Calculated properties

* Cs2PdI5Br (space group Fmm2): DFT-r2SCAN ΔEf -0.97 eV atom⁻¹